SrCuAsF7 (P63mc) | r2SCAN | volumetric mass density: 3.80 g/cc | signed distance to the hull of all other phases (positive above): 229 meV/atom | crystal binding energy relative to isolated atoms: 3.98 eV/atom
ZnGaSe2 (#36), non-spin-polarized | r2SCAN+rVV10 | volumetric mass density: 5.09 g/cc | crystal binding energy relative to isolated atoms: 3.25 eV/atom
Ti13Mn5Cu6O4 (#166), double counting: fixed, bands: pbesol, kelvin: 600 | PBEsol+DMFT at 600 K with a fixed double counting, paramagnetic | PM-state E_gap (DMFT): 0.0 eV | DMFT mass enhancement: 2.01 | linear specific-heat coefficient γ (DMFT, per f.u.): 144.0 mJ/(mol K²) | long-lived local magnetic moment (DMFT): 1.74 μ_B | DMFT local moment μ_loc (instantaneous): 2.67 μ_B
CoGaGe2 (#139) | r2SCAN (remark: the magnetic order is undecided) | magnetization M: 0.00 μB per atom
KMnSb (#129) | r2SCAN+rVV10 | E_form: -0.54 eV/atom
Mn3Ga2Si4 (#63) | PBEsol | volumetric mass density: 6.13 g/cc | signed distance to the hull of all other phases (positive above): 56 meV/atom | N(EF): 0.26 per eV per atom
MgMn4Ge3 (#65) | r2SCAN | largest site-resolved magnetic moment: 3.72 μ_B | magnetization: 0.00 T | Fermi-level spin polarization magnitude: 0.00 % | ferromagnetic stabilization energy relative to the lowest competing magnetic order: -38 meV per magnetic atom
CuSnP (#160) | HSE06+D3 | E_form: -0.04 eV/atom